Computed values

the study of doping limits (r2SCAN+rVV10, against HSE06's band edges) gives the silver magnesium indium sulfide AgMg₂InS₄ [Pmn2₁] a p-type doping limit above the valence-band top of 1.09 eV, a n-type doping limit below the conduction-band bottom of 0.87 eV and a higher doping limit of 1.09 eV.

the study of doping limits (r2SCAN, against HSE06's band edges) predicts that Ag₆SiO₄(SO₄) [I4₁/amd] has a p-type doping limit above the valence-band top of -0.33 eV and a n-type doping limit below the conduction-band bottom of -0.51 eV.